| crystal | case | functional | mean bond distance from Te in the top atomic layer to neighbouring host atoms [angstrom] | d<sub>mean</sub> of the Te–host bonds, Te in the 2nd atomic layer [angstrom] | mean Te–host bond length in the third atomic layer (between the dimer rows) [angstrom] | average Te–host bond length, fourth atomic layer, between dimer rows [angstrom] | mean host–Te bond length for substitutional Te in the fourth atomic layer under a dimer row [angstrom] | mean Te-host bond distance (Te in the 6th atomic layer) [angstrom] |
|---|---|---|---|---|---|---|---|---|
| bromine-passivated silicon (001) surface with 2×1 periodicity | neutral Te atom on Si's site, surface supercell of 2.36 nm² | r2SCAN+rVV10 | 2.72 | 2.70 | 2.69 | 2.71 | 2.65 | 2.67 |